First-principles data

* Mg2HfV [I4/mmm, #139]: r²SCAN net moment 0.00 μB/atom
* Fe4Mo3O15 [P3]: r2SCAN+U (remark: the magnetic order is undecided) net moment 0.00 μB/atom
* Co2Ni13 [P-1, #2]: r²SCAN net moment 0.87 μB/atom
* La2BiS5 [P-1, #2]: r2SCAN+rVV10 density 5.38 g/cm³, energy above competing phases 57 meV/atom, cohesive energy 5.00 eV/atom